Formula; Case; Functional; Remark; Result
Si(100)-(2×1) slab fully H-capped at the dimers, one H per dimer atom; etch step (*Si)2(*SiH)Si(OH) + H2O(g) → (*Si)2Si(OH)2 + *SiH2 (H2O breaking the Si-Si dimer bond), 1.18 nm² surface cell; transition-state theory on ωB97M-V//r2SCAN+rVV10; r2SCAN+rVV10 missed its lab check on barriers; "lg(r/s⁻¹) per free surface site at 25 °C, starting from the gas at a pressure of 1 Torr -13.8; lg(r/s⁻¹) per free surface site at 250 °C, starting from the gas at a pressure of 1 Torr -6.9; lg(r/s⁻¹) per free surface site at 600 °C, starting from the gas at a pressure of 1 Torr -3.1; log10 of the rate constant (s⁻¹) from the adsorbed state at 25 °C -10.0; log10 of the rate constant (s⁻¹) from the adsorbed state at 250 °C -0.6; log10 of the rate constant (s⁻¹) from the adsorbed state at 600 °C 4.4"
silanol-terminated SiO2(101) in the α-cristobalite structure, αOH = 4.9 OH/nm² (single silanols only); "reaction O-TaCl4* + H2O → O-TaCl3(OH)* + HCl (co-reactant's ligand exchange; following O-H* + TaCl5 → O-TaCl4* + HCl; the grafted Ta is bonded to one O and one OH of the surface), 1.63 nm² surface cell"; transition-state theory on RPBE//r2SCAN+rVV10; "r2SCAN+rVV10 missed its lab check on barriers; a lower path may exist; the products lie above the transition state"; "log rate (base 10, s⁻¹ per free site) with the gas at 1 Torr as the initial state, at 300 °C 4.4; log rate (base 10, s⁻¹ per free site) with the gas at 1 Torr as the initial state, at 400 °C 4.1; log10 of the rate constant in s⁻¹ from the adsorbed state at 100 °C 4.6; log10 of the rate constant in s⁻¹ from the adsorbed state at 200 °C 6.4; log10 of the rate constant in s⁻¹ from the adsorbed state at 300 °C 7.6; log10 of the rate constant in s⁻¹ from the adsorbed state at 400 °C 8.4"